Calculated properties

* Au1 Cl6 K2 Sc1 (Fm-3m): DFT (PBE) conduction-band effective mass 0.52 mₑ
* C3 Ni1 P4 (I-42m), at 4 GPa: DFT (PBE) lattice constant a 4.501 angstrom, c lattice constant 8.873 angstrom, ρ 4.038 g/cm^3, ⟨dNN⟩ 1.909 angstrom
* Bi1 Ga1 Sb2 Te6 (R3m): r2SCAN+D3(BJ) computed band gap Eg 0.00 eV
* β-Y₂Si₂O₇ (C2/m), +1.5% uniaxial strain along [010], other dimensions held: DFT (PBE) ⟨dNN⟩ 1.763 angstrom, shortest Y–neighbor distance in the first coordination shell 2.278 angstrom, largest Y–ligand distance in the first coordination shell 2.336 angstrom
* C2 Si1 Ta1 (P3m1): DFT (PBEsol) density of states within about 0.4 eV of the Fermi energy 0.305 states/eV per atom
* C6 Mo3 Ta1 W2 (P3m1), +1.5% biaxial strain in the (0001) plane, other dimensions held: PET-MAD-S 1.6 (machine-learned potential) ΔE vs. the undeformed cell 10.79 meV/atom, half-trace of the in-plane stress tensor (compression negative) 10.69 GPa
* O1 Zn1, 2D sheet, +3% biaxial strain in its plane: PBE+D3 E_vac − E_VBM 4.53 eV
* ordered AlP₀.₅As₀.₂₅Sb₀.₂₅ (Pmm2), +1.5% uniaxial strain along [100]: DFT (PBE) largest Al–ligand distance in the first coordination shell 2.641 angstrom, mean ε_trans -0.369 %